Calculated properties

Formula & System & Functional & Remark & Result \\
\hline
CH3CH2OH* + Cl* → CH3CH2O* + HCl* on Rh(111) (6.0 Cl/nm² precoverage) & 1.01 nm² of surface per periodic cell & rev-vdW-DF2 & this method missed its lab check on clean surfaces' barriers & activation barrier from the separately adsorbed reactants 1.62 eV; reverse activation barrier from the separately adsorbed products 0.60 eV; energy of the transition state less that on the clean surface, both relative to the gas 0.37 eV \\
the reaction HCl* + O* → OH* + Cl* on Ru(0001) & - & r2SCAN+rVV10//rev-vdW-DF2 & the same calculation in rev-vdW-DF2 missed its lab check; a lower minimum lies just before the saddle; the top lies below the separated reactants or products & activation barrier from the separately adsorbed reactants -0.09 eV \\
step in which adsorbed CH3CH2OH and adsorbed Cl react to give adsorbed CH3CH2O and adsorbed HCl on Ir(111) & - & optB88-vdW//rev-vdW-DF2 & the same calculation in rev-vdW-DF2 missed its lab check & activation barrier from the separately adsorbed reactants 1.25 eV \\
the reaction SiH4* + Cl* → SiH3* + HCl* on Si-terminated C54-TiSi2(111) & - & RPBE//rev-vdW-DF2 & a pose with a barely broken bond is lower & activation barrier from the separately adsorbed reactants 1.26 eV \\
reaction Al(CH3CH(CH2)CH3)3Cl* + TiCl3* → Al(CH3CH(CH2)CH3)2Cl* + Ti(CH3CH(CH2)CH3)Cl3* on Al-terminated γ-TiAl(110) & - & RPBE//rev-vdW-DF2 & may include the slab's own magnetism & activation barrier from the separately adsorbed reactants 0.81 eV \\
MoNF2* + H* → MoNF* + HF* on the Mo/N-terminated β-Mo2N(001) surface & - & r2SCAN+rVV10//rev-vdW-DF2 & the same calculation in rev-vdW-DF2 missed its lab check & activation barrier from the separately adsorbed reactants 1.91 eV \\
*Al(CH3)2Cl + *TaF5 → *Al(CH3)2ClF + *TaF4 on Al-terminated Al3Ta(110) & - & rev-vdW-DF2 & this method missed its lab check; further bonds break past the saddle & activation barrier from the separately adsorbed reactants 0.29 eV \\
reaction Mo(PhEt)* + O* → Mo* + cyclo[C(CH2CH3)(O)CHCHCHCHCH]* on Mo(321) & PhEt: ethylbenzene & RPBE//rev-vdW-DF2 & the saddle is only one stage's, and another may be higher; the barrier may be too low, as DFT didn't follow the whole path; DFT didn't follow the whole path & activation barrier from the separately adsorbed reactants 2.39 eV \\
the reaction H2* + F* → HF* + H* on Al-terminated Al3Ti(110) & - & RPBE//rev-vdW-DF2 & the saddle has no imaginary mode on a rigid slab; DFT didn't follow the whole path & activation barrier from the separately adsorbed reactants 1.35 eV \\
*TaF5 + *SiH3 → *TaF4 + *SiH3F on Si-terminated TaSi2(10-12) & - & RPBE//rev-vdW-DF2 & the saddle is only one stage's, and another may be higher; DFT didn't follow the whole path & activation barrier from the separately adsorbed reactants 0.82 eV \\
the reaction Al(CH3)2* + CuI* → Al(CH3)2I* + Cu* on Cu(111) & - & RPBE//rev-vdW-DF2 & the saddle is only one stage's, and another may be higher; DFT didn't follow the whole path & activation barrier from the separately adsorbed reactants 0.15 eV \\
the reaction Ti(Cp)* + H* → Ti* + CpH* on N/Ti-terminated TiN(100) & - & optB88-vdW//rev-vdW-DF2 & the same calculation in rev-vdW-DF2 missed its lab check; a lower minimum lies just before the saddle & activation barrier from the separately adsorbed reactants 2.12 eV \\
surface reaction CoCl2(ads) + BH2(ads) → CoCl(ads) + BH2Cl(ads) on Co(0001) & - & rev-vdW-DF2 & this method missed its lab check; the saddle is only one stage's, and another may be higher; DFT didn't follow the whole path & activation barrier from the separately adsorbed reactants 0.52 eV \\
the reaction Al(CH3)2* + ScCl3* → Al(CH3)2Cl* + ScCl2* on Al/Sc-terminated Al3Sc(111) & - & RPBE//rev-vdW-DF2 & the saddle is only one stage's, and another may be higher; DFT didn't follow the whole path & activation barrier from the separately adsorbed reactants 1.14 eV \\
Si3H8(a) + I(a) → SiH3SiH2SiH2(a) + HI(a) on Mo3Si(110) (Si-terminated) & - & RPBE//rev-vdW-DF2 & - & activation barrier from the separately adsorbed reactants 1.27 eV \\